Simulation summary

Within r2SCAN+rVV10, trigonal Cs4Zn7Te5O24 (P312) is found to have a ΔHf of -1.48 eV atom⁻¹.
Within PBE, rhombohedral sodium neodymium selenide (NaNdSe2) (R-3m) is found to have a ΔHf of -1.69 eV atom⁻¹.
orthorhombic CrH(NH2)2 (Cmcm) was studied in r2SCAN+rVV10, where its ΔHf equals -0.37 eV atom⁻¹.
monoclinic Ta2NbBr2Cl5 (C2/m) was studied in r2SCAN+rVV10, where its magnetic moment equals 0.00 μB/atom.
Ba2LaUO6 (P21/c) was studied in r2SCAN (remark: the magnetic order is undecided), where its maximum local moment m_max equals 0.89 Bohr magnetons, its magnetisation μ0M equals 0.07 T and its E(lowest non-FM order) − E(FM) equals 0.0 meV per magnetic atom.
Within HSE06, Pt2SeI2 (I-4m2) is found to have a computed band gap of 1.02 eV.
Within r2SCAN+U, triclinic manganese niobium oxide (MnNbO3) (P-1) is found to have a ΔHf of -2.54 eV atom⁻¹.
Within a fit to the RPA's screening (on r2SCAN's bands), rhombohedral sodium lutetium gold oxide (NaLu2AuO4) (R-3m) is found to have an inverse range of the dielectric screening of 1.38 Å⁻¹.
Within r2SCAN, rhombohedral lithium dysprosium sulfide (Li5DyS4) (R-3m) is found to have a D_calc of 2.99 g cm⁻³ and an energy above the lowest-energy combination of other phases of 46 meV/atom.
rhombohedral CoB2O3F2 (R3) was studied in r2SCAN+U+rVV10, where its D_calc equals 3.36 g cm⁻³ and its energy above the lowest-energy combination of other phases equals 39 meV/atom.
HfNiBi (F-43m) was studied in r2SCAN, where its ΔHf equals -0.23 eV atom⁻¹.
Within r2SCAN, tetragonal Sr2Fe3O6Cl (P-421m) is found to have a computed band gap of 2.41 eV.